Simulation summary

formula & system & method & result \\
\hline
gas-phase abstraction W((CH3)3CN)2(N(CH3)2)2 + H → W((CH3)3CN)2(CH3NCH2)(N(CH3)2) + H2 & - & ωB97M-V//ωB97X-D3(BJ) & Eckart tunneling factor at the highest transition state (100 °C) 2.4; Eckart tunneling factor at the highest transition state (200 °C) 1.7; Eckart tunneling factor at the highest transition state (300 °C) 1.5; Eckart tunneling factor at the highest transition state (400 °C) 1.3 \\
the gas-phase ligand exchange BCl2CH3 + Al(CH3)3 → BCl(CH3)2 + Al(CH3)2Cl & - & ωB97M-V//ωB97X-D3(BJ) & Eckart tunneling factor at the highest transition state (100 °C) 1; Eckart tunneling factor at the highest transition state (200 °C) 1; Eckart tunneling factor at the highest transition state (300 °C) 1; Eckart tunneling factor at the highest transition state (400 °C) 1 \\
the gas-phase abstraction RhH(CO)4 + Br → Rh(CO)4 + HBr & - & ωB97M-V//ωB97X-D3(BJ) & Eckart tunneling factor at the highest transition state (100 °C) 1; Eckart tunneling factor at the highest transition state (200 °C) 1; Eckart tunneling factor at the highest transition state (300 °C) 1; Eckart tunneling factor at the highest transition state (400 °C) 1 \\
gas-phase EtCp protonolysis (EtCp)Rh(CO)2 + CH3SH → Rh(CH3S)(CO)2 + EtCpH & EtCpH: 1-ethylcyclopentadiene & ωB97M-V//ωB97X-D3(BJ) & Eckart tunneling factor at the highest transition state (100 °C) 1; Eckart tunneling factor at the highest transition state (200 °C) 1; Eckart tunneling factor at the highest transition state (300 °C) 1; Eckart tunneling factor at the highest transition state (400 °C) 1 \\
gas-phase protolysis MoH2(EtCp)2 + N2H4 → MoH2(NH2NH)(EtCp) + EtCpH & EtCpH: 1-ethylcyclopentadiene & ωB97M-V//ωB97X-D3(BJ) & Eckart tunneling factor at the highest transition state (100 °C) 2.4; Eckart tunneling factor at the highest transition state (200 °C) 1.7; Eckart tunneling factor at the highest transition state (300 °C) 1.4; Eckart tunneling factor at the highest transition state (400 °C) 1.3 \\
reaction of CoCl2 with Si2H6 to form Co(SiH3)Cl and SiH3Cl in the gas phase & - & ωB97M-V//ωB97X-D3(BJ) & Eckart tunneling factor at the highest transition state (100 °C) 1; Eckart tunneling factor at the highest transition state (200 °C) 1; Eckart tunneling factor at the highest transition state (300 °C) 1; Eckart tunneling factor at the highest transition state (400 °C) 1 \\
formation of TiF3 and GeH3F from TiF4 and GeH3 via gas-phase abstraction & - & ωB97M-V//ωB97X-D3(BJ) & Eckart tunneling factor at the highest transition state (100 °C) 1; Eckart tunneling factor at the highest transition state (200 °C) 1; Eckart tunneling factor at the highest transition state (300 °C) 1; Eckart tunneling factor at the highest transition state (400 °C) 1 \\
SnClF3 + HF → SnF4 + HCl (gas-phase protonolysis) & - & ωB97M-V//ωB97X-D3(BJ) & Eckart tunneling factor at the highest transition state (100 °C) 1.3; Eckart tunneling factor at the highest transition state (200 °C) 1.2; Eckart tunneling factor at the highest transition state (300 °C) 1.1; Eckart tunneling factor at the highest transition state (400 °C) 1.1 \\
gas-phase oxidative addition NbCp(CO)3 + CH4 → NbH(CH3)Cp(CO)3 & - & ωB97M-V//ωB97X-D3(BJ) & Eckart tunneling factor at the highest transition state (100 °C) 2; Eckart tunneling factor at the highest transition state (200 °C) 1.5; Eckart tunneling factor at the highest transition state (300 °C) 1.3; Eckart tunneling factor at the highest transition state (400 °C) 1.2 \\
gas-phase oxidative addition NbHCp2 + NH3 → NbH2(NH2)Cp2 & - & ωB97M-V//ωB97X-D3(BJ) & Eckart tunneling factor at the highest transition state (100 °C, singlet path) 3.4; Eckart tunneling factor at the highest transition state (200 °C, singlet path) 2; Eckart tunneling factor at the highest transition state (300 °C, singlet path) 1.6; Eckart tunneling factor at the highest transition state (400 °C, singlet path) 1.4 \\
Hf(CH3O)4 + HI → Hf(CH3O)3I + CH3OH (gas-phase protonolysis) & - & ωB97M-V//ωB97X-D3(BJ) & Eckart tunneling factor at the highest transition state (100 °C) 1; Eckart tunneling factor at the highest transition state (200 °C) 1; Eckart tunneling factor at the highest transition state (300 °C) 1; Eckart tunneling factor at the highest transition state (400 °C) 1 \\
formation of CH3Si(CH3)2GeH2Cl from SiCl(CH3)3 and GeH2 via gas-phase insertion & - & ωB97M-V//ωB97X-D3(BJ) & Eckart tunneling factor at the highest transition state (100 °C) 1; Eckart tunneling factor at the highest transition state (200 °C) 1; Eckart tunneling factor at the highest transition state (300 °C) 1; Eckart tunneling factor at the highest transition state (400 °C) 1 \\
gas-phase reaction of Co(CH2CHCH2)(CO)2 with CH3OH giving the oxidative-addition product CoH(CH2CHCH2)(CH3O)(CO)2 & - & ωB97M-V//ωB97X-D3(BJ) & Eckart tunneling factor at the highest transition state (100 °C) 1.9; Eckart tunneling factor at the highest transition state (200 °C) 1.5; Eckart tunneling factor at the highest transition state (300 °C) 1.3; Eckart tunneling factor at the highest transition state (400 °C) 1.2 \\
the gas-phase oxygen transfer Mo(CH2CHCHCH2)2 + N2O → MoO(CH2CHCHCH2)2 + N2 & - & ωB97M-V//ωB97X-D3(BJ) & Eckart tunneling factor at the highest transition state (100 °C, triplet path) 1; Eckart tunneling factor at the highest transition state (200 °C, triplet path) 1; Eckart tunneling factor at the highest transition state (300 °C, triplet path) 1; Eckart tunneling factor at the highest transition state (400 °C, triplet path) 1 \\
vapor-phase exchange reaction of MoBr4 with SiH3N(CH3)2 yielding Mo(N(CH3)2)Br3 and SiH3Br & - & ωB97M-V//ωB97X-D3(BJ) & Eckart tunneling factor at the highest transition state (100 °C) 1; Eckart tunneling factor at the highest transition state (200 °C) 1; Eckart tunneling factor at the highest transition state (300 °C) 1; Eckart tunneling factor at the highest transition state (400 °C) 1 \\
gas-phase reaction of PtCl2(CO) with HF giving the oxidative-addition product PtHCl2F(CO) & - & ωB97M-V//ωB97X-D3(BJ) & Eckart tunneling factor at the highest transition state (100 °C) 2.3; Eckart tunneling factor at the highest transition state (200 °C) 1.6; Eckart tunneling factor at the highest transition state (300 °C) 1.4; Eckart tunneling factor at the highest transition state (400 °C) 1.3 \\